First-principles data

[MS-PBEl] Ta2CrRu (Fm-3m), Ru(Ta)^{0}, 32-atom supercell: density of electronic states g(E) within roughly 0.4 eV on either side of the Fermi level = 0.505 states/eV per atom
[vdW-DF-cx] Cs2NbCl4Br2 (I4/mmm): density of electronic states g(E) within roughly 0.4 eV on either side of the Fermi level = 0.785 states/eV per atom, shear modulus (VRH average) = 10.99 GPa, VRH-averaged elastic modulus E = 27.69 GPa, elastic constant C11 = 35.08 GPa, elastic constant C12 = 8.49 GPa, elastic constant C13 = 14.42 GPa
[LDA] MgAgSn (I4/mmm), B(i)^{0}, 30-atom supercell: density of electronic states g(E) within roughly 0.4 eV on either side of the Fermi level = 0.358 states/eV per atom
[GAM] Ag12Zn3Ga (P4/mmm), Zn(Ag)^{0} (site 1 of 5), 32-atom supercell: density of electronic states g(E) within roughly 0.4 eV on either side of the Fermi level = 0.301 states/eV per atom